Calculated properties

At the GGA-PBEsol level, a rhombohedral GaIn4As3Sb2(11-20) slab (space group R3m, No. 160) (6.6 Å film) shows an electron affinity (EA) of 4.56 eV.